DFT results

At the r2SCAN meta-GGA level, hexagonal Hf3AsP2 (No. 194) shows a minimum hafnium–phosphorus bond distance d_min of 2.58 Å and a minimum hafnium–arsenic bond distance d_min of 2.74 Å. According to r2SCAN meta-GGA, Co5IrGa6 (Cmmm) has a calculated band gap including spin-orbit coupling of 0.00 eV. According to r2SCAN meta-GGA, orthorhombic Ti2VAl (No. 63) has an interband imaginary permittivity ε″ at 3 eV of 20 and an interband imaginary permittivity ε″ at 5 eV of 7.5. According to r2SCAN meta-GGA, tetragonal Sr2MnIr4Ge3 (No. 115) has a V/N of 18.7 Å³/atom.